Computed values

a Ga dangling bond (backed by two As and one O) with Si in place of the Ga near the interface of Al2O3 on cation-terminated In0.5Ga0.5As(001), 0.4 Å into the In0.5Ga0.5As from interface 1, the upper cation-terminated (001) face of In0.5Ga0.5As against Al2O3; TASK (remark: one site in one model; a metastable level in HSE06; a nearby site is lower; a lower state of another sort isn't counted; the same calculation in HSE06 missed its lab check); transition level above valence band of In0.5Ga0.5As (-1/-2) 0.63 eV